DFT results

r2SCAN+rVV10 predicts that Hg2Al4GeSiAs8 (C2) has a shear modulus of elasticity of 39 GPa and a modulus of elasticity of 100 GPa.

r2SCAN predicts that Cd2Ir2O7 (Fd-3m) has a shear modulus of elasticity of 86 GPa and a modulus of elasticity of 225 GPa.

r2SCAN predicts that GdBeAlO4 (Pnma) has a shear modulus of elasticity of 74 GPa and a modulus of elasticity of 195 GPa.

PBEsol gives Ti3Se4Br2 (C2/m) a shear modulus of elasticity of 20 GPa and a modulus of elasticity of 48 GPa.

r2SCAN predicts that NaAc3CdO6 (R-3c) has a shear modulus of elasticity of 47 GPa and a modulus of elasticity of 123 GPa.

r2SCAN gives Ca3TaSi2B3O14 (P321) a shear modulus of elasticity of 84 GPa and a modulus of elasticity of 211 GPa.

r2SCAN gives Ca2C3 (Pa-3) a shear modulus of elasticity of 23 GPa and a modulus of elasticity of 61 GPa.

r2SCAN gives Li2LaSiN3 (C2/m) a shear modulus of elasticity of 46 GPa and a modulus of elasticity of 119 GPa.

r2SCAN gives Ag3TaS4 (P-43m) a shear modulus of elasticity of 11 GPa and a modulus of elasticity of 28 GPa.

r2SCAN gives Bi4Ti3O12 (I-43d) a shear modulus of elasticity of 31 GPa and a modulus of elasticity of 75 GPa.

r2SCAN predicts that KTi2O2N (P6_3/mmc) has a shear modulus of elasticity of 102 GPa and a modulus of elasticity of 254 GPa.

r2SCAN predicts that Pt2Ge5 (C2/c) has a shear modulus of elasticity of 55 GPa and a modulus of elasticity of 143 GPa.

r2SCAN gives Ti21N23 (P4/mmm) a shear modulus of elasticity of 158 GPa and a modulus of elasticity of 397 GPa.

r2SCAN gives La12GaSn2VO24 (R-3) a shear modulus of elasticity of 30 GPa and a modulus of elasticity of 82 GPa.

r2SCAN+rVV10 predicts that Al13AsP10Se3 (P3) has a shear modulus of elasticity of 43 GPa and a modulus of elasticity of 108 GPa.

r2SCAN+rVV10 predicts that Cs2ZnHfS4 (Fddd) has a shear modulus of elasticity of 8 GPa and a modulus of elasticity of 22 GPa.

r2SCAN predicts that ScCoGe (P4/nmm) has a shear modulus of elasticity of 68 GPa and a modulus of elasticity of 166 GPa.

r2SCAN gives SiB2O5 (Pna2_1) a shear modulus of elasticity of 20 GPa and a modulus of elasticity of 43 GPa.

r2SCAN+rVV10 predicts that RbInTe2 (I4/mcm) has a shear modulus of elasticity of 13 GPa and a modulus of elasticity of 32 GPa.

r2SCAN predicts that Y4Th3OsGe2Si10 (Pm) has a shear modulus of elasticity of 49 GPa and a modulus of elasticity of 126 GPa.

r2SCAN gives Ti4WGe3 (I4/mcm) a shear modulus of elasticity of 87 GPa and a modulus of elasticity of 222 GPa.

r2SCAN gives RhPtSi2 (P2_1/m) a shear modulus of elasticity of 101 GPa and a modulus of elasticity of 261 GPa.

r2SCAN+rVV10 predicts that TaNCl2 (P63/m) has a shear modulus of elasticity of 18 GPa and a modulus of elasticity of 43 GPa.

r2SCAN gives LaInPb6 (Fm-3m) a shear modulus of elasticity of 12 GPa and a modulus of elasticity of 34 GPa.